[DFT-r2SCAN] zinc-blende GaAs (F-43m), interstitial O, charge 0, C1 symmetry, local vibrational mode: the highest of 2, an asymmetric As-O-Ga stretch: Δω_harm (¹⁶O → ¹⁸O at the defect O) = -43.7 1/cm
[DFT-r2SCAN] diamond cubic silicon, F interstitial paired with a substitutional Pt atom (F_i–Pt_Si), charge -1, C1 but nearly Cs symmetry, local vibrational mode: the only one found about its light atoms, mainly a stretch of Si-F (remark: further local modes may be missing): ²⁸Si→³⁰Si isotope shift of the harmonic frequency for one Si atom 1.64 Å from the defect's F = -10.3 1/cm
[DFT-r2SCAN] quartz (silicon dioxide) (P3221, no. 154), F interstitial paired with O-site F (F_i–F_O), charge 0, C1 symmetry, local vibrational mode: the 2nd highest of 2, in a phonon gap (remark: its lab check passed, but had no case like this; may lie within the host's longitudinal optical band): ²⁸Si→³⁰Si isotope shift of the harmonic frequency for one Si atom 1.59 Å from the defect's F = -11.4 1/cm
[DFT-r2SCAN] molybdenite (molybdenum disulphide) (P63/mmc, no. 194), H interstitial paired with S-site C (H_i–C_S), 2H polytype, at the measured lattice, charge -1, C3v symmetry, local vibrational mode: the 3rd highest of 5: deuterium isotopic shift Δν in the harmonic approximation (D substituted for the defect H) = -22.0 1/cm, ν(H)/ν(D) (harmonic, H → D at the defect) = 1.036, Δω_harm (¹²C→¹³C at defect C) = -20.4 1/cm
[DFT-r2SCAN] wurtzite gallium(III) nitride, O interstitial (O_i), charge 0, Cs symmetry, local vibrational mode: the highest of 3, mainly a stretch of N-O: Δω_harm (¹⁶O → ¹⁸O at the defect O) = -32.4 1/cm, harmonic ¹⁴N → ¹⁵N isotope shift for an N atom 1.46 Å from the defect O atom = -14.2 1/cm
[DFT-r2SCAN] o-hafnia (Pca21, no. 29), H interstitial paired with Hf-site Si (H_i–Si_Hf), charge -1, C1 symmetry, local vibrational mode: the highest of 6, mainly a stretch of Si-H: deuterium isotopic shift Δν in the harmonic approximation (D substituted for the defect H) = -770.5 1/cm, ν(H)/ν(D) (harmonic, H → D at the defect) = 1.391, ²⁸Si→³⁰Si isotope shift of the harmonic frequency for the defect's Si atom = -2.9 1/cm
[DFT-r2SCAN] alpha-aluminum oxide, H interstitial paired with Al-site Ca (H_i–Ca_Al), charge +1, C1 symmetry, local vibrational mode: the 3rd highest of 3, a bend or wag of H across its bond to O: ¹⁶O → ¹⁸O isotope shift of the harmonic frequency for an O atom 0.99 Å from the defect H atom = -4.5 1/cm
[DFT-r2SCAN] HZO (Pc, no. 7), H interstitial paired with Hf-site Ga (H_i–Ga_Hf), polar orthorhombic phase, Hf and Zr in alternate (001) planes, charge -2, C1 symmetry, local vibrational mode: the 2nd highest of 3 (remark: the structure may be metastable in r2SCAN): deuterium isotopic shift Δν in the harmonic approximation (D substituted for the defect H) = -386.9 1/cm, ν(H)/ν(D) (harmonic, H → D at the defect) = 1.391
[DFT-r2SCAN] diamond-cubic germanium (Fd-3m, no. 227), substitutional Sn atom paired with a substitutional B atom (SnGe–BGe), at the measured lattice, charge -1, C3v symmetry, local vibrational mode: the 2nd highest of 2, mainly a stretch of Sn-B: harmonic vibrational frequency shift on substituting ¹⁰B for the defect's ¹¹B = 24.9 1/cm
[DFT-r2SCAN] β-silicon nitride, Si-site P paired with Si-site C (PSi–CSi), charge -1, C1 symmetry, local vibrational mode: the 4th highest of 5, in a phonon gap (remark: its lab check passed, but had no case like this): Δω_harm (¹²C→¹³C at defect C) = -0.5 1/cm
[DFT-r2SCAN] 4H-silicon carbide, Si-site B (BSi), 4H polytype, charge -1, C3v symmetry, local vibrational mode: the 3rd highest of 3, mostly of atoms other than the defect's B, in a phonon gap (remark: its lab check passed, but had no case like this): harmonic vibrational frequency shift on substituting ¹⁰B for the defect's ¹¹B = 2.5 1/cm, change in harmonic vibrational frequency when carbon-13 replaces one carbon-12 atom 1.79 Å from the defect's boron = -12.5 1/cm
[DFT-r2SCAN] zircon-type hafnium orthosilicate, H interstitial paired with Hf-site Ti (H_i–Ti_Hf), charge +1, C1 symmetry, local vibrational mode: the 3rd highest of 4, a bend or wag of H across its bond to O, in a phonon gap (remark: its lab check passed, but had no case like this): ¹⁶O → ¹⁸O isotope shift of the harmonic frequency for an O atom 0.99 Å from the defect H atom = -11.0 1/cm
[DFT-r2SCAN] B4 zinc(II) oxide, N interstitial (N_i), charge +1, Cs symmetry, local vibrational mode: the highest of 2, mainly a stretch of O-N (remark: its lab check passed, but had no case like this): harmonic ¹⁴N → ¹⁵N isotope shift for the defect N atom = -25.1 1/cm, ¹⁶O → ¹⁸O isotope shift of the harmonic frequency for an O atom 1.26 Å from the defect N atom = -37.6 1/cm
[DFT-r2SCAN] β-Ga2O3 (C2/m), In on Ga's site next to interstitial H, charge +1, at a 6-fold site of Ga, C1 symmetry, local vibrational mode: the 3rd highest of 3, a bend or wag of H across its bond to O (remark: may lie within the host's longitudinal optical band): ¹⁶O → ¹⁸O isotope shift of the harmonic frequency for an O atom 1.00 Å from the defect H atom = -5.0 1/cm
[DFT-r2SCAN] zinc-blende SiGe, O interstitial (O_i), an ordered alloy, charge 0, Cs symmetry, local vibrational mode: the 2nd highest of 2: Δω_harm (¹⁶O → ¹⁸O at the defect O) = -8.6 1/cm, ²⁸Si→³⁰Si isotope shift of the harmonic frequency for one Si atom 1.61 Å from the defect's O = -8.0 1/cm
[DFT-r2SCAN] rhombohedral perovskite LAO, O-site N paired with Al-site Mg (NO–MgAl), charge +3, C1 symmetry, local vibrational mode: the highest of 2 found about its light atoms, mainly a stretch of O-N (remark: its lab check passed, but had no case like this; the defect has a further local mode, which wasn't calculated): harmonic ¹⁴N → ¹⁵N isotope shift for the defect N atom = -20.8 1/cm, ¹⁶O → ¹⁸O isotope shift of the harmonic frequency for an O atom 1.34 Å from the defect N atom = -21.3 1/cm
[DFT-r2SCAN] sinoite (disilicon dinitride oxide), O vacancy defect paired with a N-on-O antisite (VO–NO), charge +1, Cs symmetry, local vibrational mode: the 2nd highest of 2, in a phonon gap (remark: its lab check passed, but had no case like this; the structure may be metastable in r2SCAN; may lie within the host's longitudinal optical band): harmonic ¹⁴N → ¹⁵N isotope shift for the defect N atom = -3.0 1/cm
[DFT-r2SCAN] C-type yttria, Y-site Si (SiY), charge +1, C2 symmetry, local vibrational mode: the highest of 4 (remark: its lab check passed, but had no case like this): ²⁸Si→³⁰Si isotope shift of the harmonic frequency for the defect's Si atom = -12.1 1/cm
[DFT-r2SCAN] periclase (magnesia), H interstitial (H_i), charge +1, C3v symmetry, local vibrational mode: the 2nd highest of 2, a bend or wag of H across its bond to O, 2-fold degenerate: deuterium isotopic shift Δν in the harmonic approximation (D substituted for the defect H) = -290.8 1/cm, ν(H)/ν(D) (harmonic, H → D at the defect) = 1.352
[DFT-r2SCAN] c-indium(III) oxide, In-site Si paired with O-site N (SiIn–NO), charge +3, C1 symmetry, local vibrational mode: the 5th highest of 6, mostly of atoms other than the defect's N and Si, in a phonon gap (remark: its lab check passed, but had no case like this): ²⁸Si→³⁰Si isotope shift of the harmonic frequency for the defect's Si atom = -1.0 1/cm
[DFT-r2SCAN] IGZO (P2/m, no. 10), In vacancy defect paired with O-site N (VIn–NO), Ga and Zn ordered in rows, charge +2, C1 symmetry, local vibrational mode: the 3rd highest of 3 (remark: its lab check passed, but had no case like this): harmonic ¹⁴N → ¹⁵N isotope shift for the defect N atom = -5.0 1/cm
[DFT-r2SCAN] cubic calcium fluoride, H interstitial paired with F-site O (H_i–O_F), charge 0, C3v symmetry, local vibrational mode: the highest of 2, mainly a stretch of O-H: deuterium isotopic shift Δν in the harmonic approximation (D substituted for the defect H) = -1016.4 1/cm, ν(H)/ν(D) (harmonic, H → D at the defect) = 1.373, Δω_harm (¹⁶O → ¹⁸O at the defect O) = -12.6 1/cm
[DFT-r2SCAN] monoclinic zirconium dioxide (P21/c, no. 14), H interstitial paired with O-site C (H_i–C_O), charge +1, at a 3-fold site of O, C1 symmetry, local vibrational mode: the 3rd highest of 3, mainly a stretch of O-C (remark: its lab check passed, but had no case like this): Δω_harm (¹²C→¹³C at defect C) = -20.9 1/cm, ¹⁶O → ¹⁸O isotope shift of the harmonic frequency for an O atom 1.50 Å from the defect C atom = -14.3 1/cm
[DFT-r2SCAN] rutile SnO2 (P42/mnm), vacancy of O next to interstitial H, charge +1, C2v symmetry, local vibrational mode: the highest of 3 (remark: the H fills the vacancy): deuterium isotopic shift Δν in the harmonic approximation (D substituted for the defect H) = -271.6 1/cm, ν(H)/ν(D) (harmonic, H → D at the defect) = 1.334, ¹⁶O → ¹⁸O isotope shift of the harmonic frequency for an O atom 2.56 Å from the defect H atom = -2.0 1/cm